Simulation summary

| Formula | Space group | Case | Functional | Remark | Result |
|---|---|---|---|---|---|
| transition state of the gas-phase protolysis Al(CH3CH(CH3)O)(CH3O)(CH3) + CH3OH → Al(CH3CH(CH3)O)(CH3O)2 + CH4 | - | along the singlet reaction coordinate | ωB97X-D3(BJ) | - | magnitude of ν_imag 1286 cm⁻¹; bond length d_Al–H of the additional bond between the two reacting species 1.79 Å; bond order (Mayer) of the additional Al···H bonding interaction between the reactants 0.15; sum of Hirshfeld atomic charges Σq over the fragment from reactant 1 -0.05 e |
| hydroxylated monoclinic HfO2(-111), with 2.3 terminal OH and 2.3 bridging OH per nm² | - | surface O atom (bonded to 2 Hf, and to W of the adsorbate; 0.6 Å below the adsorbate-free surface's top heavy atom) beside intact adsorbed WCl6, coverage 0.76 per nm² | r²SCAN on r²SCAN+rVV10 geometries | at best metastable, as a reacted form is lower; a bond of the surface opens | atoms-in-molecules (AIM) charge on O in the ground state -1.13 e; final-state partial charge on O from Bader analysis, including the charge of the core hole -0.75 e |
| isolated silver adatom on the (0001) surface of ruthenium subjected to 1.5% tensile biaxial strain | - | - | RPBE | the same calculation in r2SCAN+rVV10 missed its lab check on metal adatoms | adatom adsorption energy E_ads (gas-phase atom as zero, negative if bound) -2.158 eV |
| amorphous In-Ga-Zn oxide (In:Ga:Zn = 1:3:2) | - | O atom (bonded to 1 In, 2 Ga and 1 Zn at 1.86 to 2.45 Å), defect-free, quenched sample 8 | r2SCAN | such values missed their lab check; a learned potential made the glass; the sign means little, as η is near 1 | ¹⁷O quadrupolar coupling constant C_Q 2.04 MHz; EFG tensor asymmetry 0.95 |
| Si₀.₅Ge₀.₅(001)/SiO₂ interface with Si₀.₅Ge₀.₅ pseudomorphically strained to Si | - | Si dangling bond (backed by two Si and one Ge, a centre of the Pb family) with added H near the interface, Si₀.₅Ge₀.₅ side of interface 1, d = 0.9 Å | HISS | one site in one model; a lower structure may be missing; the same calculation in HSE06 missed its lab check | Eb(H) at constant q = 0 (vs. free H atom, Eb > 0 means bound) 3.49 eV; energy cost of removing the bound H as a free atom with the Fermi energy at the valence band edge Ev of Si₀.₅Ge₀.₅ 3.49 eV; energy cost of removing the bound H as a free atom with EF at mid-gap of Si₀.₅Ge₀.₅ 3.49 eV; energy gain on capture of a neutral H atom from vacuum (Fermi level at the Si₀.₅Ge₀.₅ conduction-band minimum, positive if exothermic) 3.13 eV |
| hydrolysis of the W–O bond in the WO₃ cluster model WO₂(OH)-OWO₂OH by H2O in aqueous solution | - | hydrolysis pathway, in pure water, 6 extra water molecules treated explicitly | ωB97M-V/SMD//B3LYP-D4 | this method missed its lab check; the metal has fewer neighbors than in many solids, so may react far more easily than its film; the metal may hold too few waters; ωB97M-V's barriers on metals are below measured ones; forms with a further bridge, which can be much lower, were left out | gas-phase electronic contribution to the activation free energy at 25 °C 73.6 kJ mol⁻¹; continuum solvation component of the Gibbs free energy barrier at 25 °C -19.7 kJ mol⁻¹; ΔZPE term of the free-energy barrier ΔG‡ at 25 °C -3.1 kJ mol⁻¹; thermal enthalpy term ΔH‡_therm of the Gibbs energy of activation at 25 °C -2.7 kJ mol⁻¹; activation entropy term −TΔS‡ at 25 °C 4.0 kJ mol⁻¹ |
| wurtzite GaN | P6₃mc | beryllium–phosphorus defect pair (Beᵢ–P_N), charge +1, spin 1/2, about Cs symmetry, nucleus: Ga with 4 N at 1.93 to 2.02 Å, 3.74 Å from the atom with the most spin, mean of 2 alike | HSE06 | this charge is never the stable one | CQ(⁶⁹Ga) 23.6 MHz; asymmetry parameter of the electric-field-gradient (EFG) tensor 0.29; site spin magnetisation (Voronoi-cell integration) 0.010 electrons; s contribution to the site's PAW-sphere spin magnetisation 0.003 electrons; spin-up minus spin-down p occupation in the atom's PAW sphere 0.003 electrons; Nd↑ − Nd↓ in the atom's PAW sphere 0.001 electrons |
| bare cubic TaN(100), distorted | - | Cl atom (in ClSi; bonded to Si, and to Ta of the surface) of reacted SiCl2 (split into ClSi (on N and Ta) and Cl (on Ta)), coverage 0.65 per nm² | r²SCAN+rVV10 | the thin slab distorts; the surface is metastable, as it has a lower form; includes a rearrangement of the slab; other products may be lower | bonded Cl–Si distance 2.26 Å; r(Cl_ads–Ta_surf) 2.62 Å; vertical distance above the highest heavy atom of the adsorbate-free surface 1.9 Å |
| fluorinated wurtzite ZnO(0001), with 5.6 bridging F per nm² | - | Cl atom (bonded to 3 Zn of the surface) of reacted SiMe3Cl (split into C3H9FSi (with F from the slab, with no bond to the surface) and Cl (on Zn)), θ = 0.92 nm⁻² | r²SCAN+rVV10 | the slab has an unscreened polarization field; other products may be lower | shortest Cl(adsorbate)–Zn(surface) bond length 2.51 Å; longest Cl–Zn bond length to the surface 2.54 Å; vertical distance above the highest heavy atom of the adsorbate-free surface 0.6 Å |
| free-standing θ-Al₂O₃(001) slab (C2/m) with 6 cation layers | - | 2 O→NH substitutions per face per 34 Å² cell, 2×1, hkl relative to a 11.8 Å × 2.9 Å × 5.6 Å cell | PBEsol on r²SCAN+rVV10 geometries | not checked against measurements | E_sub per O replaced by NH (referenced to the clean slab, NH₃ consumed, H₂O formed, negative if favored) 0.554 eV |
| gaseous Co(OAc)3 | - | name: tris(acetato)cobalt | binary-encounter-Bethe (BEB) theory on G0W0 levels//ωB97X-D3(BJ) | not checked against measurements | total ionisation cross section σ_ion for 12 eV electrons 0.392 Å²; total ionisation cross section σ_ion for 15 eV electrons 2.17 Å²; total ionisation cross section σ_ion for 20 eV electrons 7.09 Å²; total ionisation cross section σ_ion for 30 eV electrons 15.3 Å²; total ionisation cross section σ_ion for 50 eV electrons 23.4 Å²; total ionisation cross section σ_ion for 70 eV electrons 26.1 Å² |
| beta-Ga2O3 | C2/m | Ir on Ga's site, in its lowest form at each charge | DD-r²SCAN | not checked against measurements | defect relaxation volume in charge state +1 at EF = E_VBM 2.9 Å^3; relaxation volume (charge state +1, electron reservoir at the CBM) 10.0 Å^3 |
| (101)-oriented alpha-cristobalite SiO₂ with a silanol number of 4.9 OH/nm2 (all single silanols) | - | reaction O-Sn(NMe2)3* + H2O2 → O-Sn(NMe2)2(OOH)* + HNMe2 (co-reactant's ligand exchange; following O-H* + Sn(NMe2)4 → O-Sn(NMe2)3* + HNMe2; the grafted Sn is bonded to one O of the surface), 1.63 nm² supercell | transition-state theory on HSE06-D3(BJ)//r²SCAN+rVV10 with a ωB97M-V cluster correction | r2SCAN+rVV10 missed its lab check on barriers; the products lie above the transition state | log_10 r for barrier crossing from the gas phase (r in s⁻¹ per unoccupied site, p = 1 Torr, T = 300 °C) 4.6; log_10 r for barrier crossing from the gas phase (r in s⁻¹ per unoccupied site, p = 1 Torr, T = 400 °C) 3.9; log10 surface reaction rate constant (s⁻¹, from the adsorbed state, 100 °C) 8.6; log10 surface reaction rate constant (s⁻¹, from the adsorbed state, 200 °C) 9.1; log10 surface reaction rate constant (s⁻¹, from the adsorbed state, 300 °C) 9.5; log10 surface reaction rate constant (s⁻¹, from the adsorbed state, 400 °C) 9.7 |
| Ca/Ti co-substituted wurtzite AlN with cation-site fractions of 16.7% Ca and 16.7% Ti | - | (0001) epitaxial film, biaxial strain of +1%, alloy modelled by one Al₃₂Ca₈Ti₈N₄₈ SQS, spatially uniform P reversal passing through hexagonal BN-like layers | r²SCAN+rVV10 | - | transition-state volume per cation 20.99 Å^3; (c/a)_TS 1.371; calculated bandgap energy (at the transition state) 0.73 eV |
| bare Cu2O(111) | - | Si atom (in H8NSi3; bonded to 3 H and N) of reacted trisilylamine (split into H8NSi3 (on Cu and O) and H (on Cu)), coverage 0.81 per nm² | r²SCAN+rVV10 | another termination may be more stable; the surface is metastable, as it has a lower form; other products may be lower | shortest Si–H bond length 1.47 Å; max. Si-H bond distance 1.54 Å; bonded Si–N distance 1.74 Å; vertical distance above the highest heavy atom of the adsorbate-free surface 1.7 Å |
| O transport along the Σ9 (114) symmetric [11̄0]-tilt grain boundary in face-centered cubic Au | - | - | r2SCAN | this method missed its lab check | excess energy of O on a substitutional site over the most favorable O configuration there 0.28 eV; relative energy of interstitial O, referenced to the most stable O state there 0.00 eV |
| cubic Y₂O₃ | - | hafnium–calcium defect pair (Hf_Y–Ca_Y), charge -1, spin 1/2, on the Y site with 6 O at a mean 2.28 Å and the Y site with 6 O at a mean 2.28 Å, about C1 symmetry, nucleus: Ca with 6 O at 2.35 to 2.46 Å, part of the defect, 5.4 Å from the atom with the most spin | DD-PBE0 on HSE06 geometries | the isotropic part lacks core polarization | isotropic ⁴³Ca hyperfine coupling a -0.42 MHz; anisotropic ⁴³Ca hyperfine constant b (A∥ = a + 2b) -0.02 MHz |
| the reaction RhCl(CO)* → RhCl* + CO* on Si-terminated MnP-type RhSi(011) (axes b < a < c) precovered with 3.8 Cl per nm² | - | 1.58 nm² cell | RPBE//rev-vdW-DF2 | the barrier may be too high, as the path starts above the reactants' lowest state; the saddle has no imaginary mode on a rigid slab; the clean surface was searched harder than the layer | ΔΔE_TS (covered − clean, each vs. gas phase) 0.57 eV |
| hydrolysis of the Si–Ge bond in the SiGe cluster model Si(GeH₃)(OH)₂-GeH₃ by H2O in aqueous solution | - | pure water, 3 explicit water molecules added, via the associative pathway | LC-ωPBE-D3(BJ)/SMD//B3LYP-D4 | this method missed its lab check | relative Gibbs energy of TS1 (Si-O formation, 25 °C, separated reactants taken as zero) 65.5 kJ mol⁻¹; ΔG for forming the first intermediate, an adduct, from the separate reactants at 25 °C 61.4 kJ mol⁻¹; Gibbs free energy ΔG at 25 °C of the second transition state, in which the Si–Ge bond breaks and H is transferred, referenced to infinitely separated reactants 85.4 kJ mol⁻¹; Gibbs free energy change at 25 °C from the separated reactants to the second intermediate, with the bond broken and a new group bonded to the central atom 61.6 kJ mol⁻¹ |
| 4H-SiC | P6₃mc | scandium–gallium defect pair (Sc_Si–Ga_Si), 4H polytype, Si(h) and Si(k) sites, q = -1, S = 1/2, symmetry ~Cs | r²SCAN on HSE06 geometries | - | total spin population on the C atoms 0.87 electrons; total spin population on the Ga atoms 0.00 electrons; total spin population on the Sc atoms 0.10 electrons; total spin population on the Si atoms 0.02 electrons |
| the gas-phase dissociative ionization e⁻ + CF3CHFCF3 → CF3CHF⁺ + CF3 + 2 e⁻ | - | parent molecule: 1,1,1,2,3,3,3-heptafluoropropane | CCSD(T)//ωB97X-D3(BJ) | - | thermochemical threshold Eth(0 K) 13.64 eV |
| β-Si₃N₄(0001) covered with NH₂ (6.0 nm⁻²) and NH (6.0 nm⁻²) | - | band of the rock of NH2 bonded to Si (3 modes per cell) at the reacting site before the step N-H* + SiPh(OMe)3 → N-SiPh(OMe)2* + MeOH, cell area 1.5 nm² | PBEsol | not checked against measurements | IR intensity per cell from the dynamic dipole normal to the surface 1.7 km/mol |
| amorphous multicomponent oxide with In, Ga and Zn cations in a mole ratio of 1:2:1 | - | In atom (bonded to 5 O; 3.88 Å from the defect) at an O vacancy (charge 0; the missing O was bonded to 2 Ga and 1 Zn; nearest metals Zn at 1.6 Å, Ga at 1.7 Å, Ga at 2.3 Å, Ga at 2.8 Å and Zn at 3.7 Å) | HSE06 on r²SCAN geometries | such values missed their lab check, which had only other elements; a learned potential made the glass | ¹¹⁵In quadrupolar coupling constant C_Q 161 MHz |
| hydroxyl-covered monoclinic ZrO₂(1̄11) with a bridging OH density of 4.5 × 10¹⁴ cm⁻² | - | C atom (bonded to 2 O, and to O and Zr of the surface) of intact adsorbed CO2, θ = 0.75 nm⁻² | HSE06 ΔSCF on r²SCAN+rVV10 geometries | its lab check passed, but had no case like this; a bond of the surface opens; less sure, as electrons probably drifted into a level that the hole pulls down | BE(C 1s) relative to E_vac of the surface prior to adsorption (single-line experimental calibration) 294.71 eV |
| shorted capacitor of tetragonal (P4mm) BaTiO3 (001) between Ru(0001) electrodes | - | 11 cation planes thick, ending in TiO2, hcp Ru strained to fit the film, abrupt single-domain model | PBEsol on r²SCAN+rVV10 geometries | the same calculation in HSE06 missed its lab check; carriers spilled into the film in r2SCAN+rVV10, so barriers and fields reflect a pinned band edge, not the interface | n-type SBH (polarization away from the interface) -0.02 eV; electron barrier height for polarization directed toward the interface -0.28 eV; hole Schottky barrier height with polarization pointing away from the interface 1.81 eV; EF − EV at the interface that the polarisation points towards 2.07 eV |
| amorphous InGaZnO4 | - | reaction Ga-O + H2O → Ga-OH + H-O of one molecule with one Ga-O bond, lowest found in a search over such bonds | rev-vdW-DF2 on r²SCAN+rVV10 geometries | barely checked against measurements; a learned potential made the glass; probably about 0.2 eV too low, to judge by coupled cluster on molecules; the search is unsure in glasses with a metal; the molecule may have easier ways to react; a higher saddle may lie on the way | transition-state energy relative to the gas-phase molecule and pristine glass -0.01 eV |
| MgZnO₂ in space group Pmc2₁ doped to 2.6×10²¹ cm⁻³ with Sn on the Zn sublattice (12.5% of sites) | - | atomically ordered alloy, neutral dopants on a regular lattice, r2SCAN cell of the dopant-free crystal, SOC off | LAK on r²SCAN geometries | not checked against measurements; the host is distorted throughout the cell | calculated band center of the Sn s-derived in-gap state above the valence band edge 1.62 eV; calculated bottom of the Sn s level in the gap, above the valence band edge 1.41 eV; calculated Sn s in-gap band maximum above the valence-band maximum 1.77 eV; electron filling of the in-gap Sn s impurity band 100 %; fraction of the Sn s level in the band gap residing on Sn 29 % |
| a Ga vacancy near the interface of Al2O3 on Ga-terminated GaAs(001) | - | 0.1 Å into the GaAs from interface 1, the upper cation-terminated (001) face of GaAs against Al2O3, at a site bonded to 2 As + 3 O, Fermi level at the VBM of GaAs, against α-Ga | HISS | one site in one model; includes a wider rearrangement of the stack; a hybrid's energy for a metal is a doubtful reference; not checked against measurements | E_f (q = -1) 3.44 eV |
| interstitial H in amorphous In-Ga-Zn oxide (In:Ga:Zn = 4:1:1) | - | mean over samples | r²SCAN + transition-state theory | a learned potential made the glass; the activation energy is too high, to judge by measurements | log₁₀ Dq (cm² s⁻¹), q = +1, at 100 °C -17.8; log₁₀ Dq (cm² s⁻¹), q = +1, at 200 °C -14.4; log₁₀ Dq (cm² s⁻¹), q = +1, at 300 °C -12.2; log₁₀ Dq (cm² s⁻¹), q = +1, at 400 °C -10.6 |
| amorphous Ta₂O₅ with a surface OH density of 4.7 nm⁻² | - | C atom (bonded to 2 O and C) of intact adsorbed acetic acid, θ = 0.79 nm⁻² | r²SCAN on r²SCAN+rVV10 geometries | one small patch, and a learned potential made the glass; the surface is metastable, as it has a lower form; at best metastable, as a reacted form is lower; less sure, as electrons probably drifted into a level that the hole pulls down | final-state partial charge on C from Bader analysis, including the charge of the core hole 0.45 e; increase in the adsorbate's Bader electron population with the core hole (an overestimate of the charge transfer) 0.27 |
| Re | P6₃/mmc | free-standing [21̄1̄0] NW (diameter 0.74 nm), periodic cell of 8 atoms, current parallel to the wire, at 300 K | RPBE on rescaled r²SCAN geometries | not checked against measurements; partly reconstructed from the ideal cut | G_ball 7.26 G₀; specific ballistic conductance Gb/A 1.30 ×10¹⁵ S/m²; ballistic conductance per area normalized to the bulk value 1.18; (σ/τ)/(σ/τ)_bulk at equal constant τ 1.12 |
| Ti₃SiC₂ | P6₃/mmc | platinum replacing titanium (Pt_Ti), lowest-energy inequivalent site | PBEsol on r²SCAN geometries | not checked against measurements | Pt impurity formation energy, referenced to bulk Pt and bulk Ti 2.70 eV |